Compound & Functional & Partial atomic charge (Hirshfeld) on Al in product 1 [e] & r(C–H) for the bond formed in the second product [Å] & Mayer bond order (MBO) of the newly formed C–H bond in the second product & q(C) (Hirshfeld, second product) [e] \\
\hline
the gas-phase abstraction Al(N(CH3)2)3 + CH3 → Al(CH3NCH2)(N(CH3)2)2 + CH4 & ωB97X-D3(BJ) & 0.59 & 1.10 & 1.00 & -0.17 \\